* MnCo3 (I4/mmm, No. 139), (100) surface, 3.5 Å slab: HSEsol computed band gap 0.0 eV